First-principles data

As2 Cu4 Sr1 in P42/mnm, Mg(Cu) center, substitution level 1/16
functional: GGA-PBEsol
near-Fermi-level density of states (DOS, window half-width ≈ 0.4 eV): 0.248 states/eV per atom

Co2 Ni5 Pd1 in Pbam, neutral Pd(Co) center, 32 atoms/cell
functional: GGA-PBEsol
near-Fermi-level density of states (DOS, window half-width ≈ 0.4 eV): 1.320 states/eV per atom
spin polarisation of the electronic states near the Fermi level: -70.93 %
cell spin magnetic moment: 27.09 μ_B
largest local magnetic moment (spin contribution): 1.803 μ_B

Au2 Ga1 Te3 in Cc, I(Te) center (site 3 of 3), substitution level 1/18
functional: r2SCAN+SOC
near-Fermi-level density of states (DOS, window half-width ≈ 0.4 eV): 0.354 states/eV per atom

Al1 Ni5 Pd1 Ta1 in P4/mmm
functional: r²SCAN
near-Fermi-level density of states (DOS, window half-width ≈ 0.4 eV): 0.383 states/eV per atom
E_mix (ref. TaPd6Al and TaNi6Al, both P4/mmm): 62.44 meV per atom

Al1 Pt5 Sn1 in P4/mmm
functional: GGA-PBEsol
near-Fermi-level density of states (DOS, window half-width ≈ 0.4 eV): 0.510 states/eV per atom

Co5 Cu2 Ni1 in Pmm2
functional: HSE
near-Fermi-level density of states (DOS, window half-width ≈ 0.4 eV): 0.319 states/eV per atom
spin polarisation of the electronic states near the Fermi level: -30.67 %
largest local magnetic moment (spin contribution): 2.044 μ_B

Ge2 Hf1 in P3212, Sc(Hf) center, substitution level 1/9
functional: BEEF-vdW
near-Fermi-level density of states (DOS, window half-width ≈ 0.4 eV): 0.412 states/eV per atom

Al5 Co2 Ni3 in P4/mmm, neutral V(Ni) center (site 2 of 2), 40 atoms/cell
functional: r²SCAN
near-Fermi-level density of states (DOS, window half-width ≈ 0.4 eV): 0.469 states/eV per atom

A15 Mo3Ge in Pm-3n, Re(Ge) center, substitution level 1/8
functional: HSEsol
near-Fermi-level density of states (DOS, window half-width ≈ 0.4 eV): 0.489 states/eV per atom

In1 Pd2 Si1 Sr1 in P4/nmm, Ca(Sr) center, x_Ca = 12.5%
functional: r²SCAN
near-Fermi-level density of states (DOS, window half-width ≈ 0.4 eV): 0.490 states/eV per atom

Hf1 In6 Ti5 in Immm, neutral V(In) center (next to 1 Hf, 4 In and 7 Ti), 36 atoms/cell
functional: GGA-PBEsol
near-Fermi-level density of states (DOS, window half-width ≈ 0.4 eV): 0.909 states/eV per atom

Co1 Ge2 Zr2 in C2/m, Hf(Zr) center (15-fold site), x_Hf = 8.33%
functional: r²SCAN
remark: doubtful: the cells may differ in a second way, such as a distortion that only some of them made, so their differences needn't come from the stated change
near-Fermi-level density of states (DOS, window half-width ≈ 0.4 eV): 0.619 states/eV per atom